Calculated properties

fcc Ca, ε_[111] = +1.5%, uniaxial | DFT-PBEsol | electron-phonon resistivity at 300 K 10.1 μΩ·cm; vs measured: unstrained Ca (Fm-3m): resistivity = 3.43 μΩ cm (293 K)
lithium palladium antimonide Li2PdSb [F-43m] | DFT (r2SCAN) | electron-phonon resistivity at 300 K 14.2 μΩ·cm
Nb-Cu-Zn compound NbCu2Zn3 [P4/mmm] | DFT-PBEsol | electron-phonon resistivity at 300 K 12.0 μΩ·cm
SrTiIr [P4/nmm] | DFT-PBEsol | electron-phonon resistivity at 300 K 72.2 μΩ·cm
La2GeSi [Amm2] | DFT (r2SCAN) | electron-phonon resistivity at 300 K 64.7 μΩ·cm
platinum silicide PtSi2 [Pnnm] | DFT (r2SCAN) | electron-phonon resistivity at 300 K 27.2 μΩ·cm
Lu2SbTe [R3m] | DFT-PBEsol | electron-phonon resistivity at 300 K 51.6 μΩ·cm
V-Pd compound V2Pd [Fmmm] | DFT (r2SCAN) | electron-phonon resistivity at 300 K 33.3 μΩ·cm
strontium ruthenium germanide SrRuGe3 [I4mm] | DFT (r2SCAN) | electron-phonon resistivity at 300 K 53.4 μΩ·cm
TaNbCN [P-3m1], on the lattice of TaMoCN | DFT (r2SCAN) | electron-phonon resistivity at 300 K 46.6 μΩ·cm
Hf2Ti2CN3 [P-3m1] | DFT-PBEsol | electron-phonon resistivity at 300 K 23.2 μΩ·cm
SrZn2Al2 [I4/mmm] | DFT (r2SCAN) | electron-phonon resistivity at 300 K 10.6 μΩ·cm